Calculated properties

- In3BN4 (space group P3m1): HSEsol calculated energy gap 0.96 eV
- SnC₃O₈ (space group C2): DFT (PBEsol) calculated energy gap 2.96 eV
- Al₈Te₂Se₅S, isolated sheet: DFT (PBEsol) calculated energy gap 1.71 eV
- zinc-blende SiGe (space group F-43m): HSE06@PBE calculated energy gap 1.08 eV [observed: Si0.5Ge0.5 (alloy, amorphous): optical gap 1.43 eV (film, hydrogenated a-Si,Ge:H, about 50 at.% Ge, magnetron sputtered, Tauc plot)]
- WTiN₂ (space group R-3m), at 6 GPa: DFT (PBEsol) calculated energy gap 0.00 eV
- Ag₇Li (space group Fm-3m), +0.8% uniaxial strain along [110]: RPBE calculated energy gap 0.00 eV
- NbTaLi₂O₆ (space group R3): DFT (PBEsol) calculated energy gap 3.45 eV
- Ta2O5 (space group Pmm2): HSE06@PBE calculated energy gap 3.97 eV [observed: Ta2O5 (orthorhombic): band gap 4.1 eV]
- AlB₃N₄ (space group P-4m2), -3% biaxial strain in the (110) plane: PBE0@PBE calculated energy gap 5.18 eV
- ordered Ge₀.₂₅Sn₀.₇₅O (space group Cm): HSE06@PBE calculated energy gap 2.19 eV
- MoSTe (space group P3m1): rVV10 calculated energy gap 0.00 eV
- Pb2ZrTiO6 (space group Pmm2): r2SCAN meta-GGA calculated energy gap 2.74 eV
- ZnO (space group F-43m): PBEsol0 calculated energy gap 2.55 eV [observed: band gap 3.27 eV (zinc blende)]
- Al2AsSb (space group P3m1): PBEsol0 calculated energy gap 1.55 eV
- PtSnS₄ (space group P2/m): GW (G0W0@PBE) calculated energy gap 1.54 eV
- ordered In₀.₅Sc₀.₅N (space group P-4m2): GW (G0W0@PBE) calculated energy gap 2.09 eV